Simulation summary

LaTe3 (lanthanum telluride), free-standing 2D crystal, -0.5% biaxial strain in its plane / DFT-PBE / mean NN distance: 3.187 Å / thickness between the outermost atoms: 9.616 Å / shortest La nearest-neighbour distance: 3.258 Å / longest La bond length in the first coordination shell: 3.436 Å
TiO2 (titanium oxide) (#29), on the lattice of HfO2 / DFT (LDA) (remark: doubtful) / mean NN distance: 1.954 Å
NbVO5 (Pnma), +3.6% biaxial strain in the (001) plane, other dimensions held / DFT-PBEsol / mean NN distance: 1.789 Å / shortest V nearest-neighbour distance: 1.697 Å / longest V bond length in the first coordination shell: 1.807 Å
WO3 (tungsten oxide) (#63), +2.4% biaxial strain in the (010) plane, other dimensions held / DFT-PBE / mean NN distance: 1.835 Å / shortest O nearest-neighbour distance: 1.797 Å / longest O bond length in the first coordination shell: 1.950 Å
In5Al3P7As (#8), +3% biaxial strain in the (001) plane, other dimensions held / DFT-PBEsol / mean NN distance: 2.502 Å / shortest In nearest-neighbour distance: 2.577 Å / longest In bond length in the first coordination shell: 2.648 Å
MoN (molybdenum nitride) (#194), +1.6% uniaxial strain along [11-20], other dimensions held / DFT-PBEsol / mean NN distance: 2.150 Å / shortest Mo nearest-neighbour distance: 2.135 Å / longest Mo bond length in the first coordination shell: 2.204 Å
cubic CsSnI3, -2.4% biaxial strain in the (111) plane, other dimensions held / DFT-PBEsol / mean NN distance: 3.274 Å / shortest Cs nearest-neighbour distance: 4.250 Å / longest Cs bond length in the first coordination shell: 4.320 Å
BiSb3Se4Te2, free-standing 2D crystal, +0.8% biaxial strain in its plane / DFT-PBE / mean NN distance: 2.857 Å / thickness between the outermost atoms: 7.198 Å / shortest Sb nearest-neighbour distance: 2.712 Å / longest Sb bond length in the first coordination shell: 3.147 Å
WO2 (tungsten oxide) (#136), on the lattice of GeO2 / DFT-PBE / mean NN distance: 1.865 Å / average of the 6 shortest interatomic distances from the W site: 1.924 Å
Ag5CuBi2 intermetallic (#25), on the lattice of Ag5CuSn2 / DFT-PBE / mean NN distance: 2.836 Å / average of the 12 shortest interatomic distances from the Bi site: 3.005 Å
TiTaNb5N7 (titanium tantalum niobium nitride) (#107), +1.2% shear strain between [001] and [100] / DFT-PBE / mean NN distance: 2.167 Å / shortest Ti nearest-neighbour distance: 2.066 Å / longest Ti bond length in the first coordination shell: 2.186 Å
GaTe, sheet, +0.5% biaxial strain in its plane / DFT-PBEsol / mean NN distance: 2.547 Å / thickness between the outermost atoms: 5.428 Å / shortest Ga nearest-neighbour distance: 2.432 Å / longest Ga bond length in the first coordination shell: 2.684 Å
ordered W0.5Mo0.5O3 (#129), +1% biaxial strain in the (110) plane, other dimensions held / DFT-PBEsol / mean NN distance: 1.806 Å / shortest W nearest-neighbour distance: 1.737 Å / longest W bond length in the first coordination shell: 1.913 Å
Li2ZrWO6 (lithium zirconium tungsten oxide) (#146), -4.5% biaxial strain in the (0001) plane, other dimensions held / DFT-PBE / mean NN distance: 1.901 Å / shortest Li nearest-neighbour distance: 1.902 Å / longest Li bond length in the first coordination shell: 2.194 Å
Sc2GaAlO6 (Cm), on the lattice of In2GaAlO6 / DFT-r2SCAN / mean NN distance: 1.952 Å
ZrSnSe3Te, free-standing 2D crystal, -1.5% biaxial strain in its plane / DFT-PBEsol / mean NN distance: 2.680 Å / thickness between the outermost atoms: 3.520 Å / shortest Sn nearest-neighbour distance: 2.699 Å / longest Sn bond length in the first coordination shell: 2.913 Å
ordered MoSe0.5Te1.5 (#156), +2% uniaxial strain along [0001], other dimensions held / rVV10 / mean NN distance: 2.707 Å / shortest Se nearest-neighbour distance: 2.604 Å / longest Se bond length in the first coordination shell: 2.604 Å
Al2B3N4P (#44), +3.38% shear strain between [001] and [100] / DFT-PBE / mean NN distance: 1.742 Å / shortest B nearest-neighbour distance: 1.643 Å / longest B bond length in the first coordination shell: 1.911 Å
Li3Cu4NbO8 (lithium copper niobium oxide) (#12), +2.4% uniaxial strain along [001], other dimensions held / DFT-PBEsol / mean NN distance: 1.992 Å / shortest O nearest-neighbour distance: 1.945 Å / longest O bond length in the first coordination shell: 2.237 Å
VMoN2 (vanadium molybdenum nitride) (#123), on the lattice of HfMoN2 / DFT-PBEsol / mean NN distance: 2.194 Å / average of the 6 shortest interatomic distances from the V site: 2.198 Å
GaSbSe3, free-standing 2D crystal / DFT-PBEsol / mean NN distance: 2.666 Å / thickness between the outermost atoms: 6.404 Å / a-axis length: 3.850 Å / average of the 6 shortest interatomic distances from the Ga site: 2.657 Å
CoNi2Si6 (Immm), +2% uniaxial strain along [010], other dimensions held / DFT-r2SCAN / mean NN distance: 2.316 Å / shortest Co nearest-neighbour distance: 2.308 Å / longest Co bond length in the first coordination shell: 2.317 Å
AuB3As3 (Pm), on the lattice of AuB3P3 / DFT-PBE / mean NN distance: 1.810 Å / average of the 3 shortest interatomic distances from the As site: 2.039 Å
SrCu2S2 (strontium copper sulfide) (#139), on the lattice of BaCu2S2 / DFT-r2SCAN / mean NN distance: 2.586 Å / average of the 8 shortest interatomic distances from the Sr site: 3.240 Å
MgSnO2 (Pmm2), on the lattice of CdSnO2 / PBE+D3(BJ) / mean NN distance: 2.083 Å / average of the 4 shortest interatomic distances from the Mg site: 2.030 Å
layered perovskite Sr2RuO4 (#139), +3% biaxial strain in the (100) plane, other dimensions held / DFT-PBE / mean NN distance: 2.178 Å / shortest O nearest-neighbour distance: 1.940 Å / longest O bond length in the first coordination shell: 2.126 Å
ordered W0.5Mo0.5N (#164), +4.5% shear strain between [0001] and [1-100] / DFT-PBE / mean NN distance: 2.149 Å / shortest Mo nearest-neighbour distance: 2.146 Å / longest Mo bond length in the first coordination shell: 2.218 Å
AgLi3H8N4 (#82), +3% biaxial strain in the (001) plane, other dimensions held / DFT-PBEsol / mean NN distance: 1.315 Å / shortest Ag nearest-neighbour distance: 2.421 Å / longest Ag bond length in the first coordination shell: 2.738 Å
MnFeCoNi intermetallic (#10), -2.25% biaxial strain in the (001) plane, other dimensions held / DFT-PBE / mean NN distance: 2.417 Å / shortest Mn nearest-neighbour distance: 2.417 Å / longest Mn bond length in the first coordination shell: 2.489 Å
Fe3Pt4Ni5 (Amm2), +4.5% biaxial strain in the (010) plane, other dimensions held / DFT-PBEsol / mean NN distance: 2.573 Å / shortest Ni nearest-neighbour distance: 2.542 Å / longest Ni bond length in the first coordination shell: 2.891 Å
V4TiCN4 (#156), on the lattice of W4TiCN4 / DFT-PBE / mean NN distance: 2.156 Å / average of the 6 shortest interatomic distances from the V site: 2.172 Å
ordered W0.5Mo0.5Se2 (#187), +3% biaxial strain in the (0001) plane, other dimensions held / PBE+D3(BJ) / mean NN distance: 2.551 Å / shortest W nearest-neighbour distance: 2.554 Å / longest W bond length in the first coordination shell: 2.554 Å